DFT results

Task: estimate the r2SCAN meta-GGA result for an O atom (bonded to 4 In; 3.55 Å from the defect) at an O vacancy (charge 0; the missing O was bonded to 2 In and 2 Zn; nearest metals In at 1.7 Å, Zn at 1.8 Å, In at 2.4 Å, Ga at 3.0 Å and Zn at 3.5 Å) in glassy InGaZnO₄ (remark: not checked against measurements; a learned potential made the glass; includes a lasting rearrangement of the glass; with the core hole its sign may differ).
Answer: O 1s binding energy shift without final-state effects, relative to the O average in the defect-free film -0.71 eV and initial-state O 1s core-level binding energy shift relative to the same atom in the defect-free structure -0.35 eV